Computed values

| formula | symmetry | theory | result |
|---|---|---|---|
| CuSc₅Se₈ | F4̄3m, no. 216 | r2SCAN | highest phonon frequency ω_max 308 1/cm; zone-center wavenumber ν_LO of the highest longitudinal mode 308 1/cm; ⟨ω_ph⟩ 160 1/cm; Debye temperature Θ_D based on the mean phonon frequency ⟨ω⟩ 306 K; largest phonon band gap 11 1/cm; ZPVE 29.7 meV per atom |
| Lu₂NiMnO₆ | P2₁/c, no. 14 | r2SCAN+U | highest phonon frequency ω_max 673 1/cm; zone-center wavenumber ν_LO of the highest longitudinal mode 662 1/cm; ⟨ω_ph⟩ 353 1/cm; Debye temperature Θ_D based on the mean phonon frequency ⟨ω⟩ 678 K; largest phonon band gap 0 1/cm; ZPVE 65.7 meV per atom |
| BiCdS₂Cl | Pnma, no. 62 | r2SCAN | highest phonon frequency ω_max 315 1/cm; ⟨ω_ph⟩ 152 1/cm; Debye temperature Θ_D based on the mean phonon frequency ⟨ω⟩ 292 K; largest phonon band gap 7 1/cm; ZPVE 28.3 meV per atom; specific heat at constant volume at 298 K 0.280 J/g·K |
| layered LiCrO2 | R-3m | r2SCAN+U | highest phonon frequency ω_max 691 1/cm; ⟨ω_ph⟩ 401 1/cm; Debye temperature Θ_D based on the mean phonon frequency ⟨ω⟩ 770 K; largest phonon band gap 0 1/cm; ZPVE 74.6 meV per atom; specific heat at constant volume at 298 K 0.801 J/g·K |
| SrLaAlO4 | I4mm | r2SCAN | highest phonon frequency ω_max 743 1/cm; zone-center wavenumber ν_LO of the highest longitudinal mode 714 1/cm; ⟨ω_ph⟩ 333 1/cm; Debye temperature Θ_D based on the mean phonon frequency ⟨ω⟩ 638 K; largest phonon band gap 0 1/cm; ZPVE 61.9 meV per atom |
| Ni₂SbTe₂ | P6₃/mmc, no. 194 | r2SCAN+rVV10 | highest phonon frequency ω_max 230 1/cm; ⟨ω_ph⟩ 146 1/cm; Debye temperature Θ_D based on the mean phonon frequency ⟨ω⟩ 280 K; largest phonon band gap 19 1/cm; ZPVE 27.1 meV per atom; specific heat at constant volume at 298 K 0.241 J/g·K |
| nitric acid monohydrate | Pna2₁, no. 33 | r2SCAN+rVV10 | highest phonon frequency ω_max 2996 1/cm; zone-center wavenumber ν_LO of the highest longitudinal mode 2996 1/cm; ⟨ω_ph⟩ 968 1/cm; Debye temperature Θ_D based on the mean phonon frequency ⟨ω⟩ 1857 K; largest phonon band gap 889 1/cm; ZPVE 180.0 meV per atom |
| Zn₂SeS | P3m1, no. 156 | r2SCAN | highest phonon frequency ω_max 334 1/cm; zone-center wavenumber ν_LO of the highest longitudinal mode 334 1/cm; ⟨ω_ph⟩ 182 1/cm; Debye temperature Θ_D based on the mean phonon frequency ⟨ω⟩ 349 K; largest phonon band gap 15 1/cm; ZPVE 33.8 meV per atom |